Simulation summary

compound & system & functional & remark & result \\
\hline
regular-density glassy SiO$_{2}$ (structure created by bond switching) & reaction Si-O + HBr → Si-Br + H-O of one molecule with one Si-O bond, single 1.62 Å bond picked for low TS energy, attacked Si 4-fold coordinated by O, leaving O 2-fold coordinated by Si, bond angle at that O 122° & transition-state theory on r2SCAN+rVV10 & not checked against measurements; the glass is a bond-switching model; rough, as the saddle's unstable mode wasn't resolved; the attacked bond doesn't fully break; no tunnelling or back reaction & log10 of the attempt frequency in s⁻¹ at 900 °C, including the zero-point energy factor 12.1 \\
amorphous SiOₓ with x = 1.5 (modelled as Si44O66) & reaction Si-O + NH3 → Si-NH2 + H-O of one molecule with one Si-O bond, at one 1.62 Å bond picked as typical, with the attacked Si bonded to 3 O and 1 Si, and the leaving O to 2 Si at an angle of 150° to the bond & transition-state theory on r2SCAN+rVV10 & not checked against measurements; the glass is a bond-switching model; no tunnelling or back reaction & log10 of the attempt frequency in s⁻¹ at 900 °C, including the zero-point energy factor 10.7 \\
hydrogenated a-SiC containing 42 atom % H (Si$_{40}$C$_{44}$H$_{60}$ supercell) & reaction Si-H + HBr → Si-Br + H2 of one molecule with one Si-H bond, at one 1.5 Å Si–H bond selected for a low transition-state energy, attacked Si coordinated by 1 H and 3 C, leaving H by 1 Si & transition-state theory on r2SCAN+rVV10 & not checked against measurements; the glass is a bond-switching model; no tunnelling or back reaction & log10 of the attempt frequency in s⁻¹ at 400 °C, including the zero-point energy factor 13.1 \\
porous organosilicate glass (SiCOH) with two methyl groups to three Si (modelled as Si27C18O45H54) & reaction Si-O + H2S → Si-SH + H-O of one molecule with one Si-O bond, at one 1.62 Å bond picked as typical, with the attacked Si bonded to 3 O and 1 C, and the leaving O to 2 Si at an angle of 141° to the bond & transition-state theory on r2SCAN+rVV10 & not checked against measurements; the glass is a bond-switching model; rough, as the saddle's unstable mode wasn't resolved; no tunnelling or back reaction & log10 of the attempt frequency in s⁻¹ at 25 °C, including the zero-point energy factor 9.7; log10 of the rate constant in s⁻¹ from the pre-reaction complex at 400 °C -5.4; log10 of the number of reactions per bond per second at 400 °C when equilibrated with the gas at 1 bar -9.0; log10 of the attempt frequency in s⁻¹ at 400 °C, including the zero-point energy factor 9.8; log10 of the rate constant in s⁻¹ from the pre-reaction complex at 900 °C 1.1; log10 of the number of reactions per bond per second at 900 °C when equilibrated with the gas at 1 bar -3.0 \\
a-Zn$_{2}$SiO$_{4}$ & reaction Si-O + NH3 → Si-NH2 + H-O of one molecule with one Si-O bond, at one 1.63 Å bond between the attacked Si (bonded to 4 O) and the leaving O (bonded to 1 Si and 2 Zn, at 112° and 141° to the bond), selected for its low transition state & transition-state theory on r2SCAN+rVV10 & not checked against measurements; a learned potential made the glass; other bonds change too; includes the molecule's move from another atom, where it may react more easily; rough, as the saddle's unstable mode wasn't resolved; the attacked bond doesn't fully break; no tunnelling or back reaction & log10 of the attempt frequency in s⁻¹ at 25 °C, including the zero-point energy factor 14.4; log10 of the attempt frequency in s⁻¹ at 400 °C, including the zero-point energy factor 13.7; log10 of the attempt frequency in s⁻¹ at 900 °C, including the zero-point energy factor 13.5 \\
amorphous silicon oxycarbide with 9% C and no H (modelled as Si42C10O64) & reaction Si-C + H2S → Si-SH + H-C of one molecule with one Si-C bond, at one 1.93 Å bond picked as typical, with the attacked Si bonded to 2 O and 2 C, and the leaving C to 4 Si at angles of 108°, 111° and 127° to the bond & transition-state theory on r2SCAN+rVV10 & not checked against measurements; the glass is a bond-switching model; rough, as the saddle's unstable mode wasn't resolved; no tunnelling or back reaction & log10 of the attempt frequency in s⁻¹ at 900 °C, including the zero-point energy factor 9.6 \\
amorphous SrTiO3 & reaction Sr-O + NH3 → Sr-NH2 + H-O of one molecule with one Sr-O bond, at one 2.61 Å bond picked for a low product, with the attacked Sr bonded to 8 O, and the leaving O to 1 Ti and 3 Sr at angles of 87°, 104° and 159° to the bond & transition-state theory on r2SCAN+rVV10 & not checked against measurements; a learned potential made the glass; other bonds change too; the attacked bond doesn't fully break; no tunnelling or back reaction & log10 of the attempt frequency in s⁻¹ at 25 °C, including the zero-point energy factor 15.2; log10 of the attempt frequency in s⁻¹ at 400 °C, including the zero-point energy factor 14.0; log10 of the attempt frequency in s⁻¹ at 900 °C, including the zero-point energy factor 13.7 \\
amorphous SiO2 with one OH group to six Si (modelled as Si36O75H6) & reaction Si-OH + HBr → Si-Br + H2O of one molecule with one Si-OH bond, at one 1.61 Å bond picked for a low transition state, with the attacked Si bonded to 4 O, and the leaving O to 1 H and 1 Si at an angle of 125° to the bond & transition-state theory on r2SCAN+rVV10 & not checked against measurements; the glass is a bond-switching model; the highest of 2 saddles; no tunnelling or back reaction & log10 of the attempt frequency in s⁻¹ at 900 °C, including the zero-point energy factor 11.3 \\
organosilicate glass (SiCOH) with one methyl group to each Si (modelled as Si22C22O33H66) & reaction Si-O + CH3OH → Si-OCH3 + H-O of one molecule with one Si-O bond, at one 1.63 Å bond picked for a low transition state, with the attacked Si bonded to 3 O and 1 C, and the leaving O to 2 Si at an angle of 132° to the bond & transition-state theory on r2SCAN+rVV10 & not checked against measurements; the glass is a bond-switching model; the highest of 2 saddles; no tunnelling or back reaction & log10 of the attempt frequency in s⁻¹ at 25 °C, including the zero-point energy factor 13.0; log10 of the rate constant in s⁻¹ from the pre-reaction complex at 400 °C 0.9; log10 of the number of reactions per bond per second at 400 °C when equilibrated with the gas at 1 bar -3.4; log10 of the attempt frequency in s⁻¹ at 400 °C, including the zero-point energy factor 12.3; log10 of the rate constant in s⁻¹ from the pre-reaction complex at 900 °C 5.5; log10 of the number of reactions per bond per second at 900 °C when equilibrated with the gas at 1 bar -0.1 \\
phosphosilicate glass with one P to eight Si (modelled as Si32P4O74) & reaction P-O + HBr → P-Br + H-O of one molecule with one P-O bond, at one 1.56 Å bond picked as typical, with the attacked P bonded to 4 O, and the leaving O to 1 P and 1 Si at an angle of 127° to the bond & transition-state theory on r2SCAN+rVV10 & not checked against measurements; the glass is a bond-switching model; other bonds change too; the highest of 2 saddles; a higher saddle may lie on the way; no tunnelling or back reaction & log10 of the attempt frequency in s⁻¹ at 25 °C, including the zero-point energy factor 11.1; log10 of the rate constant in s⁻¹ from the pre-reaction complex at 400 °C -7.9; log10 of the number of reactions per bond per second at 400 °C when equilibrated with the gas at 1 bar -13.2; log10 of the attempt frequency in s⁻¹ at 400 °C, including the zero-point energy factor 11.3; log10 of the rate constant in s⁻¹ from the pre-reaction complex at 900 °C 0.3; log10 of the number of reactions per bond per second at 900 °C when equilibrated with the gas at 1 bar -5.3 \\
hydrogenated amorphous carbon (a-C:H, 36 at.% H, C$_{96}$H$_{54}$ cell) & reaction C=C + NH3 → C(NH2)-CH of one molecule with one C=C bond, at one 1.36 Å bond picked for a low transition state, with the attacked C bonded to 3 C, and the double bond's other C to 3 C at angles of 117° and 124° to the bond & transition-state theory on r2SCAN+rVV10 & not checked against measurements; the glass is a bond-switching model; no tunnelling or back reaction & log10 of the attempt frequency in s⁻¹ at 25 °C, including the zero-point energy factor 13.8; log10 of the rate constant in s⁻¹ from the pre-reaction complex at 400 °C 4.4; log10 of the number of reactions per bond per second at 400 °C when equilibrated with the gas at 1 bar -8.2; log10 of the attempt frequency in s⁻¹ at 400 °C, including the zero-point energy factor 12.8; log10 of the rate constant in s⁻¹ from the pre-reaction complex at 900 °C 7.7; log10 of the number of reactions per bond per second at 900 °C when equilibrated with the gas at 1 bar -2.7 \\
a-Na$_{2}$Si$_{2}$O$_{5}$ & reaction Na-O + NH3 → Na-NH2 + H-O of one molecule with one Na-O bond, attack at Na in 5-fold O coordination, breaking a typical 2.28 Å bond to O, which has 1 Si and 3 Na nearest neighbors and bond angles of 86°, 99° and 134° with that bond & transition-state theory on r2SCAN+rVV10 & not checked against measurements; a learned potential made the glass; other bonds change too; includes the molecule's move from another atom, where it may react more easily; no tunnelling or back reaction & log10 of the attempt frequency in s⁻¹ at 25 °C, including the zero-point energy factor 14.2; log10 of the attempt frequency in s⁻¹ at 400 °C, including the zero-point energy factor 13.6; log10 of the attempt frequency in s⁻¹ at 900 °C, including the zero-point energy factor 13.5 \\
a-HfAl$_{2}$O$_{5}$ & reaction Hf-O + NH3 → Hf-NH2 + H-O of one molecule with one Hf-O bond, attack at the Hf of one HfO7 unit, on a typical 2 Å bond whose leaving O is linked to 1 Al and 2 Hf at 103° and 121° to it & transition-state theory on r2SCAN+rVV10 & not checked against measurements; a learned potential made the glass; other bonds change too; the attacked bond doesn't fully break; no tunnelling or back reaction & log10 of the attempt frequency in s⁻¹ at 25 °C, including the zero-point energy factor 15.2; log10 of the attempt frequency in s⁻¹ at 400 °C, including the zero-point energy factor 13.9; log10 of the attempt frequency in s⁻¹ at 900 °C, including the zero-point energy factor 13.5 \\
borosilicate glass with an atomic ratio B:Si = 4:15 (modeled as Si$_{30}$B$_{8}$O$_{72}$) & reaction Si-O + HCl → Si-Cl + H-O of one molecule with one Si-O bond, for one reaction site picked to give a low-energy transition state, where O joining 1 B and 1 Si at 136° is displaced from Si bonded to 4 O, breaking a 1.62 Å bond & transition-state theory on r2SCAN+rVV10 & not checked against measurements; the glass is a bond-switching model; rough, as the saddle's unstable mode wasn't resolved; no tunnelling or back reaction & log10 of the attempt frequency in s⁻¹ at 25 °C, including the zero-point energy factor 10.4; log10 of the rate constant in s⁻¹ from the pre-reaction complex at 400 °C 2.9; log10 of the number of reactions per bond per second at 400 °C when equilibrated with the gas at 1 bar -1.5; log10 of the attempt frequency in s⁻¹ at 400 °C, including the zero-point energy factor 11.0; log10 of the rate constant in s⁻¹ from the pre-reaction complex at 900 °C 6.5; log10 of the number of reactions per bond per second at 900 °C when equilibrated with the gas at 1 bar 1.4 \\
a-As$_{2}$Se$_{3}$ & reaction As-As + HF → As-F + H-As of one molecule with one As-As bond, representative 2.51 Å As–As bond, attacked As with 2 Se + 1 As neighbours, leaving As with 2 Se + 1 As at 94° and 101° to the bond & transition-state theory on r2SCAN+rVV10 & not checked against measurements; a learned potential made the glass; the highest of 3 saddles; a higher saddle may lie on the way; no tunnelling or back reaction & log10 of the attempt frequency in s⁻¹ at 25 °C, including the zero-point energy factor 13.3; log10 of the rate constant in s⁻¹ from the pre-reaction complex at 400 °C -0.5; log10 of the number of reactions per bond per second at 400 °C when equilibrated with the gas at 1 bar -5.5; log10 of the attempt frequency in s⁻¹ at 400 °C, including the zero-point energy factor 12.8; log10 of the rate constant in s⁻¹ from the pre-reaction complex at 900 °C 5.0; log10 of the number of reactions per bond per second at 900 °C when equilibrated with the gas at 1 bar -0.7 \\
a-Ga$_{2}$O$_{3}$ & reaction Ga-O + NH3 → Ga-NH2 + H-O of one molecule with one Ga-O bond, attack on Ga bonded to 6 O, cleaving one typical 2.01 Å bond to O that links 3 Ga, at 112° and 136° to that bond & transition-state theory on r2SCAN+rVV10 & not checked against measurements; a learned potential made the glass; other bonds change too; rough, as the saddle's unstable mode wasn't resolved; a higher saddle may lie on the way; no tunnelling or back reaction & log10 of the attempt frequency in s⁻¹ at 25 °C, including the zero-point energy factor 14.4; log10 of the attempt frequency in s⁻¹ at 400 °C, including the zero-point energy factor 13.5; log10 of the attempt frequency in s⁻¹ at 900 °C, including the zero-point energy factor 13.3 \\